freestanding (111)-oriented monoclinic HfO2 (P21/c) thin film with a thickness of 5 cation layers, 1 HCl(ads) per side per cell, cell area 49 Å² / r2SCAN+rVV10 (remark: not checked against measurements) / mean Cl–cation distance for Cl atoms bonded to 1 cation at the surface: 2.48 Å / average partial charge (Bader) on surface Cl attached to 1 cation: -0.68 e / average bond length of 2-fold coordinated surface O: 2.01 Å / average net atomic charge (Bader) of surface oxygen with 2 cation neighbors: -1.27 e / average bond length of 3-fold coordinated surface O: 2.12 Å / average net atomic charge (Bader) of surface oxygen with 3 cation neighbors: -1.31 e